DFT results

Formula; Space group; Theory; E_form [eV per atom]
Ga5SeS4; Immm, orthorhombic; r2SCAN+SOC; -0.43